Formula & Space group & Method & Result \\
\hline
HgP2 & P63/mmc, no. 194 & r2SCAN+rVV10 shifted to the HSE06 gap & RI (long-wavelength limit) 4.43; ε_inf 19.6; index of refraction n for 589 nm light 3.54; optical birefringence (λ → ∞) 0.727; refractive-index anisotropy at 589 nm 0.159; energy at which direct absorption first reaches 1 per micrometre 0.63 eV \\
Hf2RhGe2 & C2/m, no. 12 & DFT-r2SCAN & principal component of the electric field gradient at the rhodium site 5.06 ×10²¹ V/m²; electric field gradient asymmetry η at the rhodium nucleus 0.15 \\